Computed values

At the r2SCAN0 level, La4Ag2As4SO in Cm (remark: doubtful: it includes the strain energy of another functional's geometry) shows an alloy formation enthalpy from the C2/m parent compounds La2AgAs2O and La2AgAs2S of 45.72 meV/atom.
At the LDA level, Ba3SrCu2O6 in C2 (remark: doubtful: it includes the strain energy of another functional's geometry) shows a ΔEf of -2.47 eV/atom.
At the HISS level, FrNa2AsS4(100) in I-42m (7.2 Å thick) shows a computed bandgap of 3.92 eV.
According to LDA, Sn substituting for Cu in LaCuO3 in R-3c (1 in 8) has a DOS near EF (about ±0.4 eV) of 0.279 states/eV per atom.
According to optB88-vdW, Ga3AlN3As in Cm has a DOS near EF (about ±0.4 eV) of 0.063 states/eV per atom.
At the PBEsol level, a two-dimensional structure of ScOBr shows an a-axis lattice constant of 3.524 Å, a b-axis length of 3.935 Å and a vertical height h between the lowest and highest atoms of 5.774 Å.
At the rVV10 level, a neutral missing I atom (v_I) in TiClI2 in Cmcm (32-atom supercell, elemental reference states) (remark: doubtful) shows a formation energy of 2.35 eV.
According to PBEsol, Zn incorporated on the Cu sublattice (Zn_Cu) in K2CuNiF6 in I4/mmm (sublattice concentration 1/4) has a net μ_spin per cell of 5 μ_B and a maximum local spin moment of 1.452 μ_B.
According to r²SCAN, Lu2ScCuO6 in P-1 has an average electron effective mass of 1.58 mₑ.
At the HSE06 level, Ga6PAs2Sb3 in Cm shows a ΔEf of -0.33 eV/atom.
According to r²SCAN, a (111) film of Ir3Rh (about 9 Å thick) (remark: doubtful) has a DOS near EF (about ±0.2 eV) of 1.095 states/eV per atom.
At the r²SCAN level, V12Ga3Sn in Pmmm shows a DOS near EF (about ±0.4 eV) of 1.282 states/eV per atom.
According to HSE06, Rb2PdBrCl2I in Amm2 has a ΔEf of -1.42 eV/atom.
At the PET-MAD-S 1.6 (machine-learned potential) level, La6Te3SeS2(010) in C2/m (12.9 Å thick) shows a surface energy σ of 0.97 J/m².
At the PBEsol+DMFT level, Ag incorporated on the Mn sublattice (Ag_Mn) in L21 MnCo2Sn (with 25% silver) shows a max. long-lived d moment (PM state) of 3.513 μ_B and a largest unscreened (instantaneous) d-shell local moment of 3.670 μ_B.
When SnS2 (P-3m1) is measured, the ionisation energy is 6.54 eV. According to rVV10, a two-dimensional structure of SnS2 in R-3m (3 layers thick) has an ionization potential (IP) of 6.77 eV.
At the HSE06 level, Sc2Hf3N4(10-11) in P-3m1 (10.8 Å thick) shows a computed bandgap of 0.00 eV.
At the MS-B86bl level, YNi2SiP(100) in I4mm (5.8 Å thick) shows a workfunction of 3.99 eV.
According to r²SCAN, Cd3ZnS3Te in Cm has a ΔEf of -0.73 eV/atom.
At the HSE06 level, Mg5CdSe6 in C2/m shows a computed bandgap of 2.06 eV.
According to PET-OMAD-S (machine-learned potential), Hf3ZrBi2P2 in P3m1 has a ΔEf of -0.93 eV/atom.
At the r²SCAN level, In incorporated on the Si sublattice (In_Si) in Ta5B2Si in Fmmm (sublattice concentration 1/4) shows an a-axis lattice constant of 8.849 Å, a b-axis length of 8.847 Å, a lattice constant c of 11.63 Å, a mean distance between the dopant and its 10 nearest neighbours of 2.778 Å and an atomic volume change ΔΩ/Ω0 of 1.998 %.
At the PBEsol+DMFT level, a neutral missing Ta atom (v_Ta) (next to 8 Mo) in TaMo in P4mm (24-atom simulation cell) shows a max. long-lived d moment (PM state) of 0.126 μ_B and a largest unscreened (instantaneous) d-shell local moment of 1.768 μ_B.
According to r2SCAN+rVV10, NiCu2Sn4(010) in C2/m (4.1 Å thick) has a DOS near EF (about ±0.2 eV) of 0.527 states/eV per atom.
According to r²SCAN, BaRhIn2(001) in Cmcm (8.0 Å thick) has a workfunction of 3.63 eV.
According to r²SCAN, Mg3Zn8Al in R3m has an a-axis lattice constant of 5.130 Å and a lattice constant c of 25.01 Å.
At the WC level, Ag3Cu7(110) in Pmmm (6.1 Å thick) (remark: doubtful) shows a DOS near EF (about ±0.2 eV) of 0.378 states/eV per atom.
At the r2SCAN+SOC level, Ti3Mo2Pt(110) in P4/mmm (6.7 Å thick) shows a workfunction of 4.46 eV.
According to PBEsol, Fe incorporated on the Ge sublattice (Fe_Ge) (site 2 of 2) in SnGe3O8 in C2/m (sublattice concentration 1/9) has a net μ_spin per cell of 2 μ_B and a maximum local spin moment of 1.579 μ_B.
At the rev-vdW-DF2 level, a two-dimensional structure of ZrS2Br2 in P-1 (4 layers thick) (remark: doubtful: the cell may not be fully relaxed) shows a mh* (harmonic average over directions) of 2.340 mₑ.
At the r²SCAN level, a (001) slab of Fe2PdNi6 (thickness t ≈ 7 Å (ordered-cell indices)) shows a DOS near EF (about ±0.2 eV) of 1.021 states/eV per atom, a spin polarisation near the Fermi level of -73.62 % and a maximum local spin moment of 3.122 μ_B.
According to r²SCAN, a neutral missing Sb atom (v_Sb) (next to 1 Al and 3 Ga) in Ga4Al2P3Sb3 in Pm (24-atom supercell, elemental reference states) (remark: doubtful) has a formation energy of 2.89 eV.